Simulation summary

| Compound | Space group | Case | Theory | Remark | Surface energy per unit area [J/m2] |
|---|---|---|---|---|---|
| LaNiSb | F-43m | (100) surface, no spin | r2SCAN | - | 0.8 |
| (011) orthorhombic C1 Mn2 Mo1 surface | Cmcm | spin-restricted | PBEsol | - | 3.3 |
| (0001) rhombohedral Co7 Cr4 Ga3 surface | R-3m | - | r2SCAN | - | 2.5 |
| (110) orthorhombic Cu2 Os1 Zn3 surface | Cmmm | - | r2SCAN | - | 1.8 |
| (0001) trigonal Co5 Ni1 surface | P-3m1 | - | r2SCAN | - | 2.7 |
| (111) orthorhombic Ca5 Fe6 O14 surface | Cmc21 | - | r2SCAN | perhaps lowered by a distortion | 1.1 |
| (100) tetragonal Fe4 Si1 V2 Zn1 surface | P4/mmm | - | r2SCAN | - | 2.3 |
| Cs2Ba3Bi4 | P21/c | (10-1) surface | r2SCAN+rVV10 | - | 0.5 |
| (01-18) rhombohedral Co3 Cu5 surface | R-3m | - | r2SCAN | - | 1.9 |
| Hf3O | R-3c | (01-12) surface | PBEsol | - | 2.3 |
| (213) tetragonal Cu1 Mn2 N4 W1 surface | I-4 | - | r2SCAN | - | 1.6 |
| LiFeCo2 | P4/mmm | (112) surface | r2SCAN | - | 1.4 |
| Nb2V5O10 | P-1 | (103) surface | r2SCAN | - | 1.2 |
| (100) tetragonal Mn7 Pd9 surface | I4/mmm | - | r2SCAN | - | 1.7 |
| (201) cubic Au1 Zn1 surface | P213 | - | r2SCAN | - | 1.0 |
| (113) triclinic Ni2 Pd13 surface | P-1 | - | r2SCAN | - | 1.5 |
| (01-18) rhombohedral C5 Ta1 W4 surface | R3m | - | r2SCAN | - | 3.1 |
| (21-31) trigonal Cr2 Zn1 surface | P-3m1 | - | r2SCAN | - | 1.7 |
| (31-1) monoclinic Ba1 Te4 Ti2 surface | C2/m | - | r2SCAN | - | 0.3 |
| (102) tetragonal Ag1 Cu2 S4 Sb1 surface | I-42m | - | r2SCAN | - | 0.3 |
| Ni13Pt2 | P-1 | (103) surface | r2SCAN | - | 1.9 |
| (0001) hexagonal Mn1 Mo1 Rh6 surface | P-6m2 | - | r2SCAN+rVV10 | - | 2.7 |
| HfTaN3 | Pnma | (101) surface | r2SCAN | - | 0.8 |
| (001) tetragonal Ga2 Li1 Sb1 Se2 surface | I-4m2 | - | r2SCAN+rVV10 | - | 0.5 |